Within HSE06 ΔSCF on r²SCAN+rVV10 geometries, a C atom (in a molecule with no bond to the surface; bonded to 3 H and N; one of 6 alike) of intact adsorbed ZrCp(NMe2)3 on α-cristobalite SiO2(101) with 4.9 single silanols per nm² (coverage 0.61 per nm²) (remark: its lab check passed, but had no case like this; at best metastable, as a reacted form is lower) is found to have an EB(C 1s) (adsorbate-free surface E_vac = 0, calibrated to one experimental line) of 290.89 eV.
Within PBEsol ΔSCF on r²SCAN+rVV10 geometries, a C atom (bonded to H and 2 C) of intact adsorbed acetylacetone (enol) on fluorinated (101) surface of anatase TiO2 carrying 5.2 terminal (singly bonded) and 5.2 bridging F per nm² (areal coverage of 0.86 per square nanometer) (remark: its lab check passed, but had no case like this; a bond of the surface opens) is found to have an EB(C 1s) (adsorbate-free surface E_vac = 0, calibrated to one experimental line) of 291.29 eV.
Within r²SCAN ΔSCF on r²SCAN+rVV10 geometries, a C atom (bonded to 3 H and Al; one of 2 alike) of intact adsorbed AlMe2Cl on F–Si(100)(2×1) with one Si–F bond per dimer atom (areal coverage of 0.85 per square nanometer) (remark: its lab check passed, but had no case like this; at best metastable, as a reacted form is lower) is found to have an EB(C 1s) (adsorbate-free surface E_vac = 0, calibrated to one experimental line) of 289.06 eV.
Within HSE06 ΔSCF on r²SCAN+rVV10 geometries, a C atom (in CH3; bonded to 3 H, and to Si of the surface) of reacted SiMe3Cl (split into C2H6ClSi (on C and Si) and CH3 (on Si)) on bare 4H-SiC(11-20) (coverage 0.93 per nm²) (remark: its lab check passed, but had no case like this; other products may be lower) is found to have an EB(C 1s) (adsorbate-free surface E_vac = 0, calibrated to one experimental line) of 288.79 eV and a C 1s core-level shift with respect to the substrate line of 0.89 eV.
Within PBEsol ΔSCF on r²SCAN+rVV10 geometries, a C atom (in CO; bonded to O, and to 3 Pt of the surface) of the adsorbed product of the step W(CO)6 → W(CO)5* + CO* on bare Pt(111) slab (areal coverage of 0.94 per square nanometer) (remark: its lab check passed, but had no case like this; the program warned about the relaxation's electronic state; the product may have lower forms) is found to have a C 1s BE (vs. EF, one-point calibration to experiment) of 285.84 eV.
A C atom (in C2H4; bonded to 2 H and C, and to Al of the surface; one of 2 alike) of the adsorbed product of the step Et* → CH2=CH2* + H* (earlier: Et is adsorbed alone) on bare Al(111) slab (areal coverage of 0.91 per square nanometer) was studied in RPBE ΔSCF on r²SCAN+rVV10 geometries (remark: its lab check passed, but had no case like this; the product may have lower forms), where its C 1s BE (vs. EF, one-point calibration to experiment) equals 283.16 eV.
A C atom (in C2H6N; bonded to 3 H and N) of reacted SiMe2(NMe2)2 (split into C4H10NSi (on Ti), 2 × H (on Ti) and C2H6N (on Ti)) on bare Ti(0001) slab (areal coverage of 0.84 per square nanometer) was studied in RPBE ΔSCF on r²SCAN+rVV10 geometries (remark: its lab check passed, but had no case like this; other products may be lower), where its C 1s BE (vs. EF, one-point calibration to experiment) equals 285.63 eV.
Within r²SCAN ΔSCF on r²SCAN+rVV10 geometries, a C atom (bonded to 3 H and C; one of 8 alike) of intact adsorbed Ta(NtBu)(NEt2)3 on pristine (001) facet of C54-type TiSi2 (areal coverage of 0.64 per square nanometer) (remark: its lab check passed, but had no case like this; the thin slab distorts; the surface is metastable, as it has a lower form; partly dissociated, with a bond stretched by over 18%; at best metastable, as a reacted form is lower; a bond of the surface opens; the hole is probably overscreened in this small cell; a charge-transfer final state, so the main line may lie higher) is found to have a C 1s BE (vs. EF, one-point calibration to experiment) of 285.58 eV.
A C atom (in C5H2F5O2; bonded to H and 2 C, and to N of the surface) of reacted hexafluoroacetylacetone (enol) (split into C5H2F5O2 (on Al and N) and F (on Al)) on bare AlN(10-10) (coverage 1.08 per nm²) was studied in PBEsol ΔSCF on r²SCAN+rVV10 geometries (remark: its lab check passed, but had no case like this; other products may be lower), where its EB(C 1s) (adsorbate-free surface E_vac = 0, calibrated to one experimental line) equals 291.63 eV.
Within PBEsol ΔSCF on r²SCAN+rVV10 geometries, a C atom (in C2H5N; bonded to 2 H and N, and to 2 W of the surface) of the adsorbed product of the step NMe2* → MeN=CH2* + H* (earlier: NMe2 is adsorbed alone) on bare W(110) slab (areal coverage of 0.88 per square nanometer) (remark: its lab check passed, but had no case like this; the product may have lower forms) is found to have a C 1s BE (vs. EF, one-point calibration to experiment) of 285.24 eV.
Within HSE06 ΔSCF on r²SCAN+rVV10 geometries, a C atom (bonded to 2 H, C and Al, and to Ga of the surface) of intact adsorbed AlEt3 on clean (10-10)-oriented GaN surface (areal coverage of 1.01 per square nanometer) (remark: its lab check passed, but had no case like this; at best metastable, as a reacted form is lower) is found to have an EB(C 1s) (adsorbate-free surface E_vac = 0, calibrated to one experimental line) of 289.35 eV.
Within r²SCAN ΔSCF on r²SCAN+rVV10 geometries, a C atom (in C2H5; bonded to 2 H and C, and to O of the surface) of reacted ZnEt2 (split into C2H5Zn (on Cu and O) and C2H5O (with O from the slab, with no bond to the surface)) on clean (111)-oriented Cu2O surface (areal coverage of 0.81 per square nanometer) (remark: its lab check passed, but had no case like this; another termination may be more stable; the surface is metastable, as it has a lower form; includes a rearrangement of the slab; other products may be lower; less sure, as electrons probably drifted into a level that the hole pulls down) is found to have an EB(C 1s) (adsorbate-free surface E_vac = 0, calibrated to one experimental line) of 291.30 eV.
A C atom (bonded to 3 F and C; one of 2 alike) of intact adsorbed hexafluoroacetylacetone (enol) on hydroxylated wurtzite ZnO(0001), with 5.6 bridging OH per nm² (coverage 0.92 per nm²) was studied in HSE06 ΔSCF on r²SCAN+rVV10 geometries (remark: its lab check passed, but had no case like this; the slab has an unscreened polarization field; the slab's own field lowers the top's lines by roughly 0.2 eV against the substrate's; a bond of the surface opens), where its EB(C 1s) (adsorbate-free surface E_vac = 0, calibrated to one experimental line) equals 295.43 eV.
Within PBEsol ΔSCF on r²SCAN+rVV10 geometries, a C atom (bonded to 2 H, C and S) of intact adsorbed EtSH on bare α-Al2O3(1-102) (coverage 0.82 per nm²) (remark: its lab check passed, but had no case like this; at best metastable, as a reacted form is lower) is found to have an EB(C 1s) (adsorbate-free surface E_vac = 0, calibrated to one experimental line) of 291.33 eV.
Within RPBE ΔSCF on r²SCAN+rVV10 geometries, a C atom (in CH3; bonded to 3 H, and to Ti of the surface) of the adsorbed product of the step GaMe3 → GaMe2* + Me* on clean (100)-oriented TiN surface (areal coverage of 0.86 per square nanometer) (remark: its lab check passed, but had no case like this; the program warned about the relaxation's electronic state; the product may have lower forms) is found to have a C 1s BE (vs. EF, one-point calibration to experiment) of 283.08 eV.
Within HSE06 ΔSCF on r²SCAN+rVV10 geometries, a C atom (in CH3; bonded to 3 H, and to 2 Hf of the surface) of reacted AlMe2(OiPr) (split into C4H10AlO (on Hf and O) and CH3 (on Hf)) on pristine (001) facet of m-HfO2 (areal coverage of 0.95 per square nanometer) (remark: its lab check passed, but had no case like this; the surface is metastable, as it has a lower form; other products may be lower) is found to have an EB(C 1s) (adsorbate-free surface E_vac = 0, calibrated to one experimental line) of 288.78 eV.
A C atom (bonded to 3 H and C; one of 2 alike) of intact adsorbed Hf(MeCp)2Me(OMe) on hydroxylated monoclinic ZrO2(-111) surface (4.5 bridging OH/nm²) (areal coverage of 0.75 per square nanometer) was studied in HSE06 ΔSCF on r²SCAN+rVV10 geometries (remark: its lab check passed, but had no case like this), where its EB(C 1s) (adsorbate-free surface E_vac = 0, calibrated to one experimental line) equals 289.81 eV.
A C atom (in a molecule with no bond to the surface; bonded to 3 C and Pt) of intact adsorbed Pt(MeCp)Me3 on clean (110)-oriented NiAl surface (areal coverage of 1.08 per square nanometer) was studied in r²SCAN ΔSCF on r²SCAN+rVV10 geometries (remark: its lab check passed, but had no case like this; a charge-transfer final state, so the main line may lie higher), where its C 1s BE (vs. EF, one-point calibration to experiment) equals 285.01 eV.
A C atom (in C4CoO4; bonded to O and Co; one of 2 alike) of reacted Co2(CO)8 (split into 2 × C4CoO4 (on Cu)) on bare Cu(111) slab (areal coverage of 1.14 per square nanometer) was studied in RPBE ΔSCF on r²SCAN+rVV10 geometries (remark: its lab check passed, but had no case like this; other products may be lower), where its C 1s BE (vs. EF, one-point calibration to experiment) equals 286.50 eV.
A C atom (in C8H13Pt; bonded to H and 2 C, and to 3 Ta of the surface) of reacted Pt(MeCp)Me3 (split into C8H13Pt (on Ta) and CH3 (on Ta)) on bare Ta(110) slab (areal coverage of 0.81 per square nanometer) was studied in r²SCAN ΔSCF on r²SCAN+rVV10 geometries (remark: its lab check passed, but had no case like this; other products may be lower), where its C 1s BE (vs. EF, one-point calibration to experiment) equals 284.14 eV.
Within RPBE ΔSCF on r²SCAN+rVV10 geometries, a C atom (in C11H10Co2O5; bonded to 2 C and 2 Co) of the adsorbed product of the step CCTBA → CO* + C11H10Co2O5* (CCTBA dissociates at its Co-C bond) on bare Co(0001) slab (areal coverage of 1.19 per square nanometer) (remark: its lab check passed, but had no case like this; the product may have lower forms) is found to have a C 1s BE (vs. EF, one-point calibration to experiment) of 283.65 eV.
Within PBEsol ΔSCF on r²SCAN+rVV10 geometries, a C atom (bonded to 3 H and N; one of 6 alike) of intact adsorbed SiH(NMe2)3 on clean, distorted cubic TaN(100) surface (areal coverage of 0.65 per square nanometer) (remark: its lab check passed, but had no case like this; the thin slab distorts; the surface is metastable, as it has a lower form; the slab is probably too thin, so it may be 0.4 eV off; the hole is probably overscreened in this small cell; a charge-transfer final state, so the main line may lie higher) is found to have a C 1s BE (vs. EF, one-point calibration to experiment) of 286.93 eV.
Within r²SCAN ΔSCF on r²SCAN+rVV10 geometries, a C atom (in CO; bonded to O, and to N and Si of the surface) of reacted CO (turned into CH2NO (with NH2 from the slab, on Si)) on amorphous Si2N2O with 1.7 NH2, 3.4 OH and 3.4 NH per nm² (coverage 0.85 per nm²) (remark: its lab check passed, but had no case like this; one small patch, and a learned potential made the glass; the surface is metastable, as it has a lower form; other products may be lower; less sure, as electrons probably drifted into a level that the hole pulls down) is found to have an EB(C 1s) (adsorbate-free surface E_vac = 0, calibrated to one experimental line) of 292.31 eV.
A C atom (in C8H13Pt; bonded to H and 2 C; C-C 1.37 to 1.42 Å) of reacted Pt(MeCp)Me3 (split into C8H13Pt (on Ge and Si) and CH3 (on Si)) on pristine Si0.5Ge0.5(100) with buckled dimers in a p(2×2) arrangement (areal coverage of 0.82 per square nanometer) was studied in PBEsol ΔSCF on r²SCAN+rVV10 geometries (remark: its lab check passed, but had no case like this; one random arrangement of the alloy; other products may be lower; less sure, as electrons probably drifted into a level that the hole pulls down), where its EB(C 1s) (adsorbate-free surface E_vac = 0, calibrated to one experimental line) equals 289.29 eV.